- niobium titanium tin sulfide (NbTi2SnS8) (C2): rVV10 frequency of the lowest Γ-point optical mode (negative values denote imaginary frequencies) -64.65 cm⁻¹
- Ba5CaMg4 (P4/mmm): MACE-MPA-0 (machine-learned potential) frequency of the lowest Γ-point optical mode (negative values denote imaginary frequencies) 30.12 cm⁻¹
- Rh-In compound RhIn2 (P-62m): PET-OMAD-S (machine-learned potential) frequency of the lowest Γ-point optical mode (negative values denote imaginary frequencies) 77.03 cm⁻¹
- cobalt nickel tungsten phosphide (CoNiW2P4) (P-3m1): PET-OMat-S (machine-learned potential) frequency of the lowest Γ-point optical mode (negative values denote imaginary frequencies) 91.62 cm⁻¹
- Ag-Cu compound Ag2Cu7 (Immm): PBEsol frequency of the lowest Γ-point optical mode (negative values denote imaginary frequencies) 58.72 cm⁻¹
- Mg6SSe5 (C2/m): MACE-MPA-0 (machine-learned potential) frequency of the lowest Γ-point optical mode (negative values denote imaginary frequencies) 90.73 cm⁻¹
- Co-Pt-Ni compound Co5Pt4Ni4 (I4/m): PET-OMat-S (machine-learned potential) frequency of the lowest Γ-point optical mode (negative values denote imaginary frequencies) 89.90 cm⁻¹
- Nb-Mn-Ru compound Nb6Mn5Ru (Immm): PET-OMat-S (machine-learned potential) frequency of the lowest Γ-point optical mode (negative values denote imaginary frequencies) 127.1 cm⁻¹
- Fe-Pt compound Fe4Pt5 (I4/mmm): PBEsol frequency of the lowest Γ-point optical mode (negative values denote imaginary frequencies) 73.75 cm⁻¹
- Y-Au-Cu-Zn compound Y4AuCu2Zn (R-3m): PET-OMAD-S (machine-learned potential) frequency of the lowest Γ-point optical mode (negative values denote imaginary frequencies) 54.09 cm⁻¹
- Fe-Pt-Pd-Ni compound Fe5Pt3PdNi (P4mm): SevenNet-l3i5 (machine-learned potential) frequency of the lowest Γ-point optical mode (negative values denote imaginary frequencies) 23.88 cm⁻¹
- TiTa2Ru4Al (P4/mmm): PBEsol frequency of the lowest Γ-point optical mode (negative values denote imaginary frequencies) 67.78 cm⁻¹
- Cr-Ir-Ga compound CrIrGa2 (Fm-3m): PET-OMat-S (machine-learned potential) frequency of the lowest Γ-point optical mode (negative values denote imaginary frequencies) 124.3 cm⁻¹
- zirconium rhodium arsenide (ZrRhAs) (P-62m): r2SCAN frequency of the lowest Γ-point optical mode (negative values denote imaginary frequencies) 49.85 cm⁻¹
- Ta-W-Mo compound Ta2W4Mo (Cm): PET-OMat-S (machine-learned potential) frequency of the lowest Γ-point optical mode (negative values denote imaginary frequencies) 87.94 cm⁻¹
- ScIrCoGa (F-43m): PBEsol frequency of the lowest Γ-point optical mode (negative values denote imaginary frequencies) 177.6 cm⁻¹